Simulation summary

Crystal & Symmetry & Method & ε_1 at 633 nm & Imaginary relative permittivity (2nk) at 633 nm \\
\hline
Au₂Ba₃Si₄ & C2/m & DFT (r2SCAN) & 1.1 & 8.7 \\
Mn₅CoS₈ & F4̄3m & DFT (r2SCAN) & 7.8 & 8.2 \\
SnNiLa & P6̄2m & DFT (r2SCAN) & 3.6 & 20 \\
Ir₅Mo & Cmmm & DFT (r2SCAN) & -15 & 46 \\
Zn₃Ni₂Hf₃ & P6̄2m & DFT (r2SCAN) & -3.5 & 23 \\
V3WCr & C2/m & DFT (r2SCAN) & 1.1 & 27 \\
PtRuP & Pnma & DFT (r2SCAN) & 1.2 & 21 \\
La4Cu5Sb8 & P4mm & DFT (r2SCAN) & 6.6 & 19 \\
AgCu₂Pd₃ & P4/mmm & DFT (r2SCAN) & -7.5 & 17 \\
Pb₃TlCs₄F₁₂ & Im3̄m & DFT (r2SCAN) & 2.0 & 0.15 \\
Sn₂GaAgSr & I4̄m2 & DFT (r2SCAN) & 2.2 & 24 \\
Sr2Rh5B4 & Fmmm & DFT (r2SCAN) & -0.09 & 18 \\
TlHg₂Li₃ & P4/mmm & DFT (r2SCAN) & -18 & 10 \\
Zn₅Pd₆Sc & Cmmm & DFT (r2SCAN) & -3.7 & 16 \\
YNa₂F₆ & P6̄2m & DFT (r2SCAN) & 0.97 & 0.16 \\
Zn₄Pt & I4/m & DFT (r2SCAN) & -13 & 19 \\
Ta₄GeB₃ & P6₃/mmc & DFT (r2SCAN) & 3.3 & 18 \\
PtCo₂Fe & I4/mmm & DFT (r2SCAN) & -10 & 28 \\
Sn₄RhBa & Cmcm & DFT (r2SCAN) & -8.0 & 19 \\
LaAg2In2 & I4/mmm & DFT (r2SCAN) & -5.0 & 12 \\
PdNiLaCa & Amm2 & DFT (r2SCAN) & 0.77 & 17 \\
zirconium(III) chloride (ZrCl₃) & P6₃/mcm & r2SCAN+rVV10 & 1.9 & 0.13 \\
IrMgLa & P6̄2m & DFT (r2SCAN) & 0.24 & 20 \\
Y3SiS2 & Immm & DFT (r2SCAN) & 5.3 & 7.4 \\
IrTiP & Pnma & DFT (r2SCAN) & 9.6 & 25 \\
Ga₂BaGe₂ & Cmcm & DFT (r2SCAN) & 15 & 32 \\
Al₅Ni₂La & Immm & DFT (r2SCAN) & 4.6 & 23 \\
Ga₄La₃Ge & I4/mcm & DFT (r2SCAN) & 2.3 & 17 \\
Nb₃NiS₆ & P6₃22 & DFT (r2SCAN) & 12 & 3.3 \\
B-phase vanadium(IV) oxide & - & r2SCAN+U & 4.9 & 3.2 \\
GaLa₄TeSe₂ & P2/m & r2SCAN+rVV10 & 0.71 & 6.7 \\
ZrBi2 & C2/m & r2SCAN+rVV10 & 6.3 & 20 \\